| Compound | Symmetry | Case | Functional | Remark | Result |
|---|---|---|---|---|---|
| HfO$_4$Zr | Pc, monoclinic | substitutional N on the O site ($\mathrm{N_{O}}$), on the O sublattice with 2 Hf and 2 Zr neighbours, average bond length 2.19 Å, total magnetization 1 μB for q = +6 and 0 μB for q = +5 | DD-r2SCAN | it has rearranged away from the named sites; one charge is never the lowest (negative U); an unsure charge correction; a lower structure may be missing | configuration-coordinate difference ΔQ between the q = +6 and q = +5 equilibrium geometries 3.60 amu^½ Å; largest single-atom relaxation between charge states +6 and +5 0.18 Å |
| a C vacancy near the interface of SiO2 on the polar faces of 4H-SiC (model 3) | - | 0.7 Å into the 4H-SiC from interface 2, the C face, (000-1), of 4H-SiC against SiO2, at a site bonded to 4 Si | HSE06 | one site in one model; one charge is only metastable; the defect moves or rebonds away from this site; includes a wider rearrangement of the stack; this method missed its lab check; includes rebonding | configuration-coordinate difference ΔQ between the +1 and 0 charge states 18.4 amu^½ Å |
| baddeleyite (O$_2$Zr) | - | substitutional Cu on the Zr site ($\mathrm{Cu_{Zr}}$), spin magnetic moments of 0 and 1 μB in charge states -1 and -2, respectively | r2SCAN | the spin is unsure | configuration-coordinate difference ΔQ between the q = -1 and q = -2 equilibrium geometries 1.77 amu^½ Å; largest single-atom relaxation between charge states -1 and -2 0.14 Å |
| cubic Y2O3 | Ia-3 | N on O's site, net spin 0 μB at charge +1 and 1 μB at charge 0 | HSE06 | one charge is never the lowest (negative U); the spin is unsure | configuration-coordinate difference ΔQ between the q = +1 and q = 0 equilibrium geometries 5.60 amu^½ Å; largest single-atom relaxation between charge states +1 and 0 0.82 Å |
| zircon-type O$_4$SiZr | - | substitutional N on the O site ($\mathrm{N_{O}}$), total magnetization (μB): 1 for q = +2, 0 for q = +1, metastable minimum for q = +2 | HISS | one charge is never the lowest (negative U); the same atoms are lower as another defect | configuration-coordinate difference ΔQ between the q = +2 and q = +1 equilibrium geometries 2.15 amu^½ Å; largest single-atom relaxation between charge states +2 and +1 0.21 Å |
| wurtzite AlN | P63mc | Zn on Al's site next to a vacancy of N, net spin 0 μB at charge +2 and 1 μB at charge +1 | HISS | - | configuration-coordinate difference ΔQ between the q = +2 and q = +1 equilibrium geometries 2.87 amu^½ Å; largest single-atom relaxation between charge states +2 and +1 0.30 Å |
| zinc-blende SiGe | F-43m | vacancy of Ge next to interstitial H, an ordered alloy, net spin 0 μB at charge -1 and 1 μB at charge -2 | HISS | the same atoms are lower as another defect; the spin is unsure | configuration-coordinate difference ΔQ between the q = -1 and q = -2 equilibrium geometries 5.00 amu^½ Å; largest single-atom relaxation between charge states -1 and -2 0.47 Å |
| rutile (O$_2$Ti) | - | substitutional Mo on the Ti site ($\mathrm{Mo_{Ti}}$), spin magnetic moments of 1 and 2 μB in charge states +1 and 0, respectively | r2SCAN | depends on the cell's size | configuration-coordinate difference ΔQ between the q = +1 and q = 0 equilibrium geometries 2.58 amu^½ Å; largest single-atom relaxation between charge states +1 and 0 0.12 Å |